With r2SCAN, we obtain for Y5IrIn4 [P4/mmm] a magnetic moment of 0.0 μB per atom.

Calculations on LiYSeS [R3m] with r2SCAN yield a hole mass (in the ab plane) of 1.5 m_e and a hole mass (along c) of 0.59 m_e.

With r2SCAN, we obtain for Ta4Pd2N [Fd-3m] an absorption of a small sphere in water (400 to 700 nm) of 12 μm²/μm³ and an absorption of a small sphere in water (700 to 1350 nm) of 4.4 μm²/μm³.

Calculations on Ca2NiCoSi4O12 [C2] with HSE06 yield a calculated band gap of 4.9 eV.